First-principles data

## antifluorite Ir2P, r2SCAN structure
PBEsol results
remark: the lattice has imaginary phonons at 295 K in one or more functionals
resistivity–mean free path product, constant-λ approximation: 9.16 ×10⁻¹⁶ Ω m²

## YRh5 [P6/mmm]
TASK results
remark: not checked against measurements; the lattice has imaginary phonons at 295 K in one or more functionals
(ρ₀λ)_a, constant mean free path: 8.78 ×10⁻¹⁶ Ω m²
(ρ₀λ)_c, constant mean free path: 5.54 ×10⁻¹⁶ Ω m²
ρλ averaged over directions at constant λ: 7.35 ×10⁻¹⁶ Ω m²

## AgPd2Ca2 [No. 71], r2SCAN structure, axes a < b < c
r2SCAN + spin-orbit coupling results
(ρ₀λ)_a, constant mean free path: 15.7 ×10⁻¹⁶ Ω m²
product of bulk resistivity and electron mean free path for current along b, with constant mean free path: 15.5 ×10⁻¹⁶ Ω m²
(ρ₀λ)_c, constant mean free path: 22.4 ×10⁻¹⁶ Ω m²
resistivity times electron mean free path (same λ for all states, from the directional mean of the conductivity): 17.3 ×10⁻¹⁶ Ω m²

## Ga8Rh3Y3 [No. 71], r2SCAN structure, axes a < b < c
PBEsol results
(ρ₀λ)_a, constant mean free path: 18.6 ×10⁻¹⁶ Ω m²
product of bulk resistivity and electron mean free path for current along b, with constant mean free path: 16.9 ×10⁻¹⁶ Ω m²
(ρ₀λ)_c, constant mean free path: 28.7 ×10⁻¹⁶ Ω m²
resistivity times electron mean free path (same λ for all states, from the directional mean of the conductivity): 20.3 ×10⁻¹⁶ Ω m²

## Ag3BO3 [R32], r2SCAN structure
HSE06 results
remark: its Fermi surface is small, so slight doping could change this greatly; the lattice has imaginary phonons at 295 K in one or more functionals
(ρ₀λ)_a, constant mean free path: 1110 ×10⁻¹⁶ Ω m²
(ρ₀λ)_c, constant mean free path: 1510 ×10⁻¹⁶ Ω m²
resistivity times electron mean free path (same λ for all states, from the directional mean of the conductivity): 1220 ×10⁻¹⁶ Ω m²

## Cu2SrAs2 [No. 139], r2SCAN structure
HSE06 results
(ρ₀λ)_a, constant mean free path: 21.2 ×10⁻¹⁶ Ω m²
(ρ₀λ)_c, constant mean free path: 31.8 ×10⁻¹⁶ Ω m²
resistivity times electron mean free path (same λ for all states, from the directional mean of the conductivity): 23.8 ×10⁻¹⁶ Ω m²

## ZrSi2-type LuGe2
LAK results
remark: not checked against measurements
(ρ₀λ)_a, constant mean free path: 12.1 ×10⁻¹⁶ Ω m²
product of bulk resistivity and electron mean free path for current along b, with constant mean free path: 22.7 ×10⁻¹⁶ Ω m²
(ρ₀λ)_c, constant mean free path: 9.59 ×10⁻¹⁶ Ω m²
ρλ averaged over directions at constant λ: 13.0 ×10⁻¹⁶ Ω m²

## Cu2TlS2 [No. 139], r2SCAN structure
r2SCAN + spin-orbit coupling results
(ρ₀λ)_a, constant mean free path: 16.2 ×10⁻¹⁶ Ω m²
(ρ₀λ)_c, constant mean free path: 53.7 ×10⁻¹⁶ Ω m²
resistivity times electron mean free path (same λ for all states, from the directional mean of the conductivity): 21.1 ×10⁻¹⁶ Ω m²